Within r2SCAN+U, the KMnPO₄·H₂O(011) surface in Pmn2₁ (remark: may be polar) is found to have an E_surf of 0.50 J/m^2.